Simulation summary

Crystal; System; Method; Remark; Result
bare W(110); "reaction IMe → C5H7N2* + H* (by C-H scission; IMe = 1,3-dimethylimidazol-2-ylidene), 1.13 nm² cell"; RPBE//r2SCAN+rVV10; not checked against measurements; ΔE_rxn (separated reactants → adsorbed products, surface annealed) -1.95 eV
scission of surface-bound Ir(CH2CHCH2)(CO)3 into surface-bound Ir(CH2CHCH2)(CO)2 and CO on the Al/Ir termination of IrAl(110); -; optB88-vdW//rev-vdW-DF2; this method puts whole depositions too far uphill; reaction energy with each species adsorbed separately -0.86 eV
surface reaction AlFI_ads → AlF_ads + I_ads on CoAl(110), Al/Co termination; -; rev-vdW-DF2; "this method puts whole depositions too far uphill; a bond is so stretched that an adsorbate may be little more than its pieces"; reaction energy with each species adsorbed separately -0.15 eV
reaction ZrCl* + H* → Zr* + HCl* on Si-terminated ZrSi2(021) (axes c < a < b); -; rev-vdW-DF2; this method puts whole depositions too far uphill; reaction energy with each species adsorbed separately 2.65 eV
the reaction MoHCp2* → MoH(Cp)* + (Cp)* on Si-terminated tetragonal MoSi2(112); -; r2SCAN+rVV10//rev-vdW-DF2; "this method puts whole depositions too far uphill; the surface itself rearranges"; reaction energy with each species adsorbed separately -1.53 eV
Si(110) covered by a monolayer of hydrogen (one atom bound to each uppermost Si); "reaction BuSH → SBu* + H* (by S-H scission, opening one of the surface's Si-Si bonds; BuSH = butanethiol), lateral cell area: 1.25 nm²"; HSE06-D3(BJ)//r2SCAN+rVV10; not checked against measurements; adsorbed-product state energy with respect to the isolated reactants -0.27 eV
amorphous SiBCN with 8 at.% H (Si28B24N54C8H10 model); reaction B-C + HF → B-F + H-C of one molecule with one B-C bond, 3-bond average, typical sites; rev-vdW-DF2 on r2SCAN+rVV10 geometries; "the same calculation in r2SCAN+rVV10 missed its lab check on reaction energies; the glass is a bond-switching model; this glass's gap and easiest reactions may be those of defects; many such bonds gave no path"; ΔE_rxn (vs. free molecule + empty glass, negative = favourable) -0.52 eV
the reaction CH3CH(CH3)NC(CH3)NC(CH3)2O* → CH3CH(CH3)NC(CH3)N* + CH3C(CH3)O* on Cu(111); -; RPBE//rev-vdW-DF2; not checked against measurements; reaction energy with each species adsorbed separately -0.33 eV
CH3CH* + O* → CH2CH* + OH* on Ru(10-15); -; RPBE//rev-vdW-DF2; not checked against measurements; reaction energy with each species adsorbed separately 0.39 eV
the reaction RhCl(PF3)* → RhCl* + PF3* on Rh(111) precovered with 6.0 O per nm²; 1.01 nm² cell; optB88-vdW//rev-vdW-DF2; this method puts whole depositions too far uphill; reaction energy with each species adsorbed separately -0.45 eV
SiI3CH2CHCH2(a) → SiI2CH2CHCH2(a) + I(a) on the Si-terminated (111) face of NiSi2; -; rev-vdW-DF2; not checked against measurements; reaction energy with each species adsorbed separately -1.18 eV
amorphous SiO2 surface bearing 4.1 OH groups per nm²; "reaction [C4H12NSi]* + Ru(PhEt)(Et-chd) → [C4H12NSi]Ru(PhEt)* + Et-chd (Ru(PhEt)(Et-chd) = (1-ethyl-1,4-cyclohexadiene)(ethylbenzene)ruthenium) at a full inhibitor layer of bis(dimethylamino)dimethylsilane (bound by SiMe2(NMe2)2 + H* → SiC4H12N* + C2H7N; 2.1 per nm²), lateral cell area: 1.45 nm²"; r2SCAN+rVV10; "not checked against measurements; one patch of a glass that a learned potential made; the separated products may be too high; the slab has a lower form"; energy of the separated products relative to the separated reactants 2.09 eV
dissociation of adsorbed MoO(OH)N into adsorbed MoO2N and H on Mo/N-terminated β-Mo2N(001); -; RPBE//rev-vdW-DF2; this method puts whole depositions too far uphill; reaction energy with each species adsorbed separately -0.16 eV
H–N bond scission of NH* to H* + N* over the Co/Si termination of CoSi2(110); -; r2SCAN+rVV10//rev-vdW-DF2; not checked against measurements; reaction energy with each species adsorbed separately 0.80 eV
surface reaction AlH(CH2CHCH2)_ads → Al(CH2CHCH2)_ads + H_ads on NiAl(110), Al/Ni termination; -; RPBE//rev-vdW-DF2; this method puts whole depositions too far uphill; reaction energy with each species adsorbed separately -0.11 eV
Langmuir–Hinshelwood step NH* + O* → OH* + N* on Al-terminated RuAl(100); -; RPBE//rev-vdW-DF2; not checked against measurements; reaction energy with each species adsorbed separately 0.12 eV
reaction cyclo[CH(Si)CHCHCHCH]* → (Cp)* + Si* on Si-terminated NbSi2(10-12); -; optB88-vdW//rev-vdW-DF2; not checked against measurements; reaction energy with each species adsorbed separately 0.15 eV
clean GaSb(110); reaction Si (adatom) + Ga (top layer) → Si (top layer) + Ga (adatom) (an adatom's exchange into the top layer), 1.58 nm² cell; r2SCAN+rVV10; not checked against measurements; reaction energy -0.68 eV
the reaction CH3CHCH3* → CH3CCH3* + H* on Co/Si-terminated CoSi(100); -; RPBE//rev-vdW-DF2; not checked against measurements; reaction energy with each species adsorbed separately 0.47 eV
cyclo[CCCHCHCHCH]_ad → CCHCHCHCHC_ad on the (111) surface of Ir; -; optB88-vdW//rev-vdW-DF2; not checked against measurements; reaction energy with each species adsorbed separately -0.36 eV
C2H2(ad) → CHC(ad) + H(ad) on Ni/Si-terminated NiSi(111) precovered with 13.0 × 10¹⁴ Si atoms/cm²; simulation cell of 1.16 nm² in the surface plane; rev-vdW-DF2; not checked against measurements; reaction energy with each species adsorbed separately 0.57 eV
bare Co(0001); etch step CCl4(g) → CCl3 (on 2 Co) + Cl (on 3 Co), where the CCl3 is held only through its Cl, with no bond from its C to the surface (CCl4 breaking its C-Cl bond), 0.84 nm² cell; RPBE//r2SCAN+rVV10; "not checked against measurements; a far lower form of the product probably exists; a structure isn't fully relaxed"; E(product) − E(separated reactants) -0.06 eV
scission of surface-bound Ti(NH)I3 into surface-bound TiI3 and NH on the N/Ti termination of TiN(100); -; RPBE//rev-vdW-DF2; this method puts whole depositions too far uphill; reaction energy with each species adsorbed separately 1.66 eV
Si(001)-(2×1):Cl; "reaction SiH4(g) + Cl* → H* + SiH3Cl(g) (exchange with a surface group; the two bonds swap partners) at a surface Ge atom next to Ge, 2.36 nm² slab cell"; HSE06-D3(BJ)//r2SCAN+rVV10; "not checked against measurements; other bonds change too"; "overall reaction energy, from separated reactants to separated products -0.21 eV; energy of reaction from isolated reactants to adsorbed products, before any product desorbs -0.20 eV"